crystal  symmetry  case  functional  remark  result
gas-phase ion-pair formation e⁻ + Sn(dmae)2 → Sn(dmae)⁺ + dmae⁻ + e⁻  -  dmae: 2-dimethylaminoethoxo  PBE0-D3(BJ)//ωB97X-D3(BJ)  not checked against measurements  thermochemical threshold at 0 K 7.61 eV
the gas-phase dissociative electron attachment e⁻ + WF6(thf) → WF6⁻ + THF  -  thf: tetrahydrofuran  r2SCAN-D4//ωB97X-D3(BJ)  not checked against measurements  thermochemical threshold at 0 K -2.42 eV
reaction Rh(EtCp)(cod)* → Rh(cyclo[C(CHCH3)CHCHCHCH])(cod)* + H* on Rh(211) precovered with 7.9 O per nm²  -  1.78 nm² cell, cod: 1,5-cyclooctadiene  rev-vdW-DF2  this method missed its lab check on clean surfaces' barriers; the barrier may be too high, as the path starts above the reactants' lowest state; the surface itself rearranges; the layer rearranges into a higher form than its reference, and a lower one may exist  forward activation barrier from the adsorbed reactant 1.44 eV
amorphous indium gallium oxide with an atomic In:Ga ratio of 3:1  -  In atom (bonded to 6 O; 2.79 Å from the defect) at interstitial H (charge -1; as a hydroxyl; nearest metals Ga at 2.4 Å, In at 2.6 Å, In at 2.7 Å, In at 2.8 Å and In at 2.9 Å)  r2SCAN meta-GGA  such values missed their lab check, which had only other elements; a learned potential made the glass; metals trap two of the electrons, and in HSE06 such forms are almost never as stable as charge +1; includes a lasting rearrangement of the glass  QCC C_Q for In-115 144 MHz; asymmetry parameter η of the electric field gradient tensor 0.40
bare α-Al2O3(0001)  -  C atom (bonded to 2 H, N and C) of intact adsorbed HNEtMe, coverage 0.73 per nm²  r2SCAN on r2SCAN+rVV10 geometries  -  C Bader charge (ground state) 0.32 e; final-state partial charge on C from Bader analysis, including the charge of the core hole -0.77 e; ΔN$_{Bader}$ of the adsorbate (core-hole state minus ground state, overestimates charge transfer) 0.08
cubic tantalum carbide TaC  Fm-3m  under uniaxial tension along [111], all other stress components relaxed  RPBE  past the first instability in r2SCAN  true tensile stress σ at ε = 27.5% 78.5 GPa; true tensile stress σ at ε = 30% 79.4 GPa; true tensile stress σ at ε = 32.5% 79.5 GPa; true tensile stress σ at ε = 35% 79.2 GPa; true tensile stress σ at ε = 37.5% 78.9 GPa; true tensile stress σ at ε = 40% 77.3 GPa
antiferrodistortive TiSrO$_{3}$  -  defect pair of Mg substituting for Ti and F substituting for O, charge -1, on the O site with 2 Ti at 1.96 Å and 4 Sr at 2.76 Å, atom: Sr with 1 F at 2.60 Å and 11 O at 2.66 to 2.87 Å, 2.6 Å from the defect  HSE06 ΔSCF on r2SCAN geometries  such values missed their lab check, which had only other elements  Sr 3d core-level binding energy shift from the defect-free crystal 0.19 eV
near-interface indium vacancy in the Al$_{2}$O$_{3}$/As-terminated In$_{0.5}$Ga$_{0.5}$As(001) stack  -  8.4 Å deep in In$_{0.5}$Ga$_{0.5}$As at the lower interface 2, As-terminated In$_{0.5}$Ga$_{0.5}$As(001)/Al$_{2}$O$_{3}$, 4 As neighbours  HISS  one site in one model; a metastable level in HSE06; the defect moves or rebonds away from this site; not converged with the cell's size; a broken-symmetry spin state; the same calculation in HSE06 missed its lab check  +1/-1 trap level above the In$_{0.5}$Ga$_{0.5}$As valence band edge 0.57 eV
InGaZnO$_{4}$ with an amorphous structure  -  reaction Zn-O + HCl → Zn-Cl + H-O of one molecule with one Zn-O bond, site: one bond selected for low TS energy, length: 2.05 Å, attacked Zn neighbours: 4 O, leaving O neighbours: 2 Ga + 2 Zn, angles to the bond at O: 99°, 113°, 126°  PBE0-D3(BJ) on r2SCAN+rVV10 geometries  a learned potential made the glass  calculated gamma-point energy gap of the simulation cell before exposure to the molecule 3.34 eV
hydroxyl-covered monoclinic ZrO$_{2}$(-111) with a bridging OH density of 4.5 × 10¹⁴ cm⁻²  -  Cl atom (in Cl4Ta; bonded to Ta, and to Zr of the surface; accepting an H bond from O; Cl-Ta 2.63 Å, Cl-surface Zr 2.75 Å) of the adsorbed product of the step O-H* + TaCl5 → O-TaCl4* + HCl, θ = 0.75 nm⁻²  PBEsol ΔSCF on r2SCAN+rVV10 geometries  not checked against measurements; the product may have lower forms  Cl 2p3/2 CLS relative to gas-phase TaCl$_{5}$ (Cl bonded to Ta, averaged over 5 atoms) -2.82 eV
dissociation of SiBrCl$_{2}$* into SiBrCl* and Cl* on the Si-terminated HfSi(210) surface (lattice parameters b < c < a)  -  -  harmonic transition-state theory on rev-vdW-DF2  this method missed its lab check on barriers  200 °C forward rate constant, log10(k/s⁻¹) 11.7; 300 °C forward rate constant, log10(k/s⁻¹) 11.9; 400 °C forward rate constant, log10(k/s⁻¹) 12.0; log10 of the reverse rate coefficient in s⁻¹ per surface site at 300 °C, for unit coverages of the reacting species 8.3
amorphous gallium zinc oxide with an atomic Ga:Zn ratio of 2:1  -  O atom (bonded to 3 Ga at 1.86 to 1.88 Å) (the highest in coupling of 3 such), defect-free, melt-quenched sample 8  r2SCAN meta-GGA  such values missed their lab check; a learned potential made the glass  ¹⁷O C_Q 5.96 MHz; asymmetry parameter η of the electric field gradient tensor 0.20
ZrSiO$_{4}$ with an amorphous structure  -  one H2O molecule, guest stationary in the most stable position of one cell, its centre 1.96 Å from the nearest atom of the empty glass, nearest guest–host pair H–O at 1.60 Å  r2SCAN+rVV10  a learned potential made the glass; bonds of the glass change; for the intact gas, which may also react with the glass  highest harmonic eigenfrequency of the guest with the glass immobilised 3480 cm-1; harmonic wavenumber ν̃ of the 2nd highest guest mode in a rigid glass matrix 2970 cm-1; harmonic wavenumber ν̃ of the 3rd highest guest mode in a rigid glass matrix 1600 cm-1; guest harm. vib. freq. (4th highest, glass fixed) 1030 cm-1; guest harm. vib. freq. (5th highest, glass fixed) 840 cm-1; guest harm. vib. freq. (6th highest, glass fixed) 670 cm-1
amorphous gallium zinc oxide with an atomic Ga:Zn ratio of 1:2  -  O atom (neighbours Ga at 1.90 Å (which has 4 O), Ga at 2.00 Å (5 O), Zn at 2.03 Å (4 O), Zn at 2.09 Å (4 O)), quenched sample no. 4, free of defects, convolved with a 1 eV broadening function, energies calibrated on the observed peak of ZnO  r2SCAN with half a core hole  such values missed their lab check; a learned potential made the glass  O K-edge absorption threshold (taken at a cross-section of 0.25 Mb) 532.38 eV; centre of gravity of the oxygen K-edge X-ray absorption spectrum over 528–548 eV 539.26 eV; O K-edge XAS peak position (1st of 3 peaks) 534.5 eV; photon energy of O K-edge absorption peak 2 of 3 537.9 eV; oxygen K-edge NEXAFS peak position (3rd peak out of 3) 540.7 eV
MgO  Fm-3m  vacancy of O, net spin 1 μB at charge +1 and 0 μB at charge 0  HSE06 hybrid DFT  such values missed their lab check  reorganisation energy λ for q = +1, starting at the q = 0 equilibrium geometry 1.22 eV; Huang–Rhys factor in charge state +1, starting from the geometry of charge state 0 18; effective phonon energy ħΩ in charge state +1, along the +1/0 configuration coordinate 62 meV; reorganisation energy λ for q = 0, starting at the q = +1 equilibrium geometry 1.20 eV; Huang–Rhys factor in charge state 0, starting from the geometry of charge state +1 17; effective phonon energy ħΩ in charge state 0, along the +1/0 configuration coordinate 63 meV
reaction Ru(EtCp)2* → Ru(cyclo[C(CHCH3)CHCHCHCH])(EtCp)* + H* on Al-terminated RuAl(100) precovered with 13.6 H per nm²  -  supercell area of 1.61 nm²  rev-vdW-DF2  -  d$_{TS}$(C-H), breaking bond 1.56 angstrom; ν$_{imag}$ of the transition state (magnitude, slab frozen) 1310 cm-1; q$_{ads}$(TS), net Bader charge -0.59 e; zero-point energy contribution to the forward activation barrier -0.16 eV
α-cristobalite SiO2(101) with 4.9 single silanols per nm²  -  reaction B-O-H* + ZnEt2 → B-O-ZnEt* + C2H6 (next cycle's ligand exchange; following O-H* + BCl3 → O-BCl2* + HCl and then O-BCl2* + H2O → O-BCl(OH)* + HCl and then O-BCl(OH)* + H2O → O-B(OH)2* + HCl; the grafted B is bonded to one O of the surface), 1.63 nm² cell  r2SCAN+rVV10  not checked against measurements  pre-reaction adsorption energy (negative = energetically favorable) -0.71 eV; reaction energy after byproduct desorption, relative to the separated reactants -1.54 eV; reaction energy ΔE at the best site sampled, with reactants and products at infinite separation -1.64 eV; net energy change for adsorption plus surface reaction, starting from separated reactants and excluding product desorption -1.74 eV; E$_{des}$ of the gas-phase product 0.19 eV
amorphous In-Zn oxide (In:Zn = 5:1)  -  Zn atom (bonded to 4 O; 2.46 Å from the defect) at interstitial H (charge +1; as a hydroxyl; nearest metals Zn at 2.5 Å, Zn at 2.5 Å, In at 2.7 Å, In at 2.7 Å and In at 2.8 Å)  r2SCAN meta-GGA  such values missed their lab check; a learned potential made the glass  QCC C_Q for Zn-67 23.8 MHz; asymmetry parameter η of the electric field gradient tensor 0.71
amorphous oxide with a metal composition of In:Ga:Zn = 1:4:1  -  O atom (bonded to 1 In and 2 Zn at 1.91 to 1.99 Å), defect-free, melt-quenched sample 3  HSE06 on r2SCAN geometries  such values missed their lab check; a learned potential made the glass  ¹⁷O C_Q 5.92 MHz
amorphous-state ZrF$_{4}$  -  reaction Zr* + 4 F* + 4 Si(CH3)3(OCH3)(g) → Zr vacancy + Zr(OCH3)4(g) + 4 SiF(CH3)3(g) at a top Zr atom (originally bonded to 6 F), 1.39 nm² supercell  rev-vdW-DF2//r2SCAN+rVV10  r2SCAN+rVV10 missed its lab check on which materials etch; one site of one small amorphous model  total reaction energy per atom removed 2.19 eV
bare Si(111)-2×2 with adatoms  -  band of the scissor of SiH2 bonded to C and Si (one mode per cell) at the reacting site after the step SiH3CH3(g) → SiH2CH3* + H* (at an adatom and the nearest rest atom (bare Si and bare Si)), 1.5 nm² surface cell  r2SCAN+rVV10  not checked against measurements; the product may have lower forms  out-of-plane IR intensity per cell 2.1 km/mol
gallium arsenide GaAs  -  Ag substituting for Ga, μ$_{tot}$(q = 0) = 2 μB, μ$_{tot}$(q = -1) = 1 μB  DD-r2SCAN  -  ΔQ (0/-1) 1.87 amu^½ Å; largest atom displacement on changing charge state, 0/-1 0.06 angstrom
bare (0001)-oriented β-Si$_{3}$N$_{4}$ surface  -  surface Si atom (bonded to 4 N; 0.5 Å below the adsorbate-free surface's top heavy atom) beside reacted CHF3 (split into CHF (on N) and 2 × F (on Si)), θ = 0.67 nm⁻²  r2SCAN on r2SCAN+rVV10 geometries  the surface is metastable, as it has a lower form; other products may be lower; less sure, as electrons probably drifted into a level that the hole pulls down  final-state partial charge on Si from Bader analysis, including the charge of the core hole 2.45 e
amorphous In-Ga-Zn oxide (In:Ga:Zn = 3:2:1)  -  hydroxyl's O at interstitial H (charge +1)  LAK with a full core hole on r2SCAN geometries  such values missed their lab check; a learned potential made the glass; some sites include a lasting rearrangement of the glass  1σ width of the distribution of O K-edge spectral centroids over 32 absorbing sites 0.27 eV; spectral centroid E$_{c}$ of the O K-edge absorption over 528–548 eV at 1 eV broadening, calibrated using the measured ZnO peak and averaged over the 3 sites with 1 Ga + 1 Zn coordination 539.24 eV; O K-edge XAS centroid (528–548 eV, 1 eV broadening, calibrated to the measured ZnO peak, averaged over the 4 O sites bonded to 2 In) 539.31 eV; spectral centroid E$_{c}$ of the O K-edge absorption over 528–548 eV at 1 eV broadening, calibrated using the measured ZnO peak and averaged over the 8 sites with 2 In + 1 Ga coordination 539.43 eV; spectral centroid E$_{c}$ of the O K-edge absorption over 528–548 eV at 1 eV broadening, calibrated using the measured ZnO peak and averaged over the 4 sites with 2 In + 1 Zn coordination 539.29 eV; spectral centroid E$_{c}$ of the O K-edge absorption over 528–548 eV at 1 eV broadening, calibrated using the measured ZnO peak and averaged over the 5 sites with 1 In + 1 Ga coordination 539.46 eV